First-principles data

We ran r2SCAN+rVV10 on monoclinic arsenic telluride (at 300 K) and found that its lattice thermal conductivity (κ_l) along [100] is 0.57 W m⁻¹ K⁻¹, its b-direction phonon thermal conductivity k_ph is 2.3 W m⁻¹ K⁻¹ and its lattice thermal conductivity along the c axis is 0.96 W m⁻¹ K⁻¹. Measurements on it find a thermal conductivity of 2.5 W/(m K) (298 K).
We ran r²SCAN on KHoP₄O₁₂ [C2/c] (at 600 K) and found that its Λ_median of heat-carrying phonons is 2.0 nm, its median velocity of the phonons responsible for heat conduction is 2.2 km s⁻¹ and its median lifetime of heat-carrying phonons is 0.87 ps.